First-principles data

HSE06 hybrid DFT run on cubic C [Fd-3m], Ba substitutional, with the pure elements as reservoirs (remark: not converged with the cell's size; not checked against measurements) finished: formation energy (E_F = E_g/2) = 24.33 eV, equilibrium charge state for a mid-gap Fermi level = 0.00 e, defect formation energy of the +2 charge state for E_F at the valence band edge = 21.34 eV, defect formation energy of the 0 charge state for E_F at the valence band edge = 24.33 eV, defect formation energy of the -1 charge state for E_F at the valence band edge = 27.92 eV, defect formation energy of the -2 charge state for E_F at the valence band edge = 32.01 eV
PBEsol + Boltzmann transport with a constant relaxation time run on hexagonal PdBi [P63/mmc], r2SCAN structure (remark: the same calculation in r2SCAN missed its lab check on Hall coefficients for a constant mean free path) finished: weak-field ordinary Hall coefficient at 295 K with the magnetic field along the a axis = -0.859 ×10⁻¹⁰ m³/C, initial slope dρ_H/dB of the ordinary Hall resistivity at 295 K for B ∥ c (negative if electron-like) = -1.71 ×10⁻¹⁰ m³/C, orientationally averaged weak-field ordinary Hall coefficient at 295 K = -1.14 ×10⁻¹⁰ m³/C
PBE0-D3(BJ)//ωB97X-D3(BJ) run on gaseous MoO2(acac)2, name: bis(acetylacetonato)dioxomolybdenum (remark: not checked against measurements) finished: vertical ionization potential = 8.55 eV, adiabatic ionisation energy = 8.06 eV, vertical EA = 0.78 eV, AEA = 1.24 eV, vertical detachment energy (VDE) of the anion = 1.82 eV
r2SCAN meta-GGA run on a-InGaZnO4 (low density, 5.53 g/cc), O atom (bonded to 1 In, 1 Ga and 2 Zn; to 1 In, 2 Ga and 2 Zn without the defect; 3.99 Å from the defect) at an O vacancy (charge +2; the missing O was bonded to 3 In; nearest metals In at 2.3 Å, In at 2.4 Å, In at 3.0 Å, Ga at 3.5 Å and In at 3.6 Å) (remark: such values missed their lab check; a learned potential made the glass; includes a lasting rearrangement of the glass; the sign means little, as η is near 1) finished: ¹⁷O C_Q = 1.88 MHz, EFG asymmetry parameter η = 0.95